Calculated properties

ZrPdGeSi (Pm), lattice parameters set to ZrNiGeSi values; PW91; density of states within about 0.2 eV of the Fermi level 0.493 states/eV per atom
AgInOS (P3m1); PBE; density of states within about 0.2 eV of the Fermi level 0.407 states/eV per atom
Hf₆FeTeS (P6̄); r2SCAN; density of states within about 0.2 eV of the Fermi level 0.602 states/eV per atom
Cu2SnP2Cl2 (Fmm2); WC; density of states within about 0.2 eV of the Fermi level 0.330 states/eV per atom
Ca₆AuSiN₂ (Fm3̄m); SCAN; density of states within about 0.2 eV of the Fermi level 0.568 states/eV per atom
WNb (P2₁/m); PBEsol; density of states within about 0.2 eV of the Fermi level 0.625 states/eV per atom; mean Fermi velocity 6.488 10⁵ m/s; Drude plasma energy (mean over directions) 7.773 eV; resistivity times mean free path, ρλ (mean over directions) 7.095 10⁻¹⁶ Ω m²
La₂NiLiSb₄ (P4̄m2), -2% (100) biaxial strain; revPBE; density of states within about 0.2 eV of the Fermi level 0.402 states/eV per atom
ZrWSe₂Te₂ (P3m1); LDA; density of states within about 0.2 eV of the Fermi level 0.464 states/eV per atom